Formula & Symmetry & Theory & Remark & Formation energy [eV per atom] \\
\hline
CuHfInSe3 & Cmcm & HSE06 hybrid DFT & doubtful: it includes the strain energy of another functional's geometry & -0.92 \\